{"formula": "ordered CsMgZn3As2.5P0.5", "sg": "Fmm2", "xc": "DFT-LDA", "remark": "doubtful: it includes the strain energy of another functional's geometry", "ΔE_mix vs. Pmm2 CsMgZn3As3 and Pmm2 CsMgZn3P3 [meV per atom]": -1.885}